With HSE06, we obtain for SnGeO3 (R3) (remark: doubtful: it includes the strain energy of another functional's geometry) an energy of mixing from Sn2O3 and Ge2O3 in the R-3 structure of 18.96 meV/atom.